First-principles data

1. Ga atom dissolved interstitially in amorphous In<sub>2</sub>O<sub>3</sub>, q = +3, ensemble mean over amorphous models, lowest-energy site in each: r²SCAN (remark: this method missed its lab check; a learned potential made the glass) distance from Ga to its nearest atom 1.86 Å
2. an extra Ga atom in amorphous Al2O3, charge +2, mean over cells' lowest sites: r²SCAN (remark: this method missed its lab check; a learned potential made the glass) distance from Ga to its nearest atom 1.90 Å